{"compound": "InGaZnO4 (amorphous, quench rate = 270 K/ps)", "system": "In atom (bonded to 5 O at 2.09 to 2.19 Å), defect-free quenched configuration #5", "method": "LAK on r2SCAN geometries", "remark": "such values missed their lab check, which had only other elements; a learned potential made the glass; the sign means little, as η is near 1", "C_Q(¹¹⁵In) [MHz]": -188}